| formula | symmetry | system | functional | calculated band gap E_g [eV] |
|---|---|---|---|---|
| PtRhCo8 | P4/m | +1% biaxial strain in the (001) plane | PBEsol+DMFT | 0.00 |
| trigonal MnLaSbO6 | P312, No. 149 | - | DFT (PBEsol) | 1.48 |
| rhombohedral ScBaB2O6 | R-3, No. 148 | [1-100] axis strained by +2%, remaining dimensions unchanged | DFT-LDA | 0.00 |
| rhombohedral LaLuPBi | R3m, No. 160 | - | rSCAN | 0.00 |